Computed values

Compound  Space group  System  Theory  Calculated smallest direct gap [eV]
S  C2/c  at 2 GPa  r2SCAN+D3(BJ)  2.342
AuRhGeS4  Imma  -2.25% biaxial strain in the (100) plane  GGA-PBEsol  0.712